Calculations on Hf2VC3 (Immm) with r²SCAN (remark: doubtful: it includes the strain energy of another functional's geometry) yield a formation energy per atom of -0.86 eV per atom.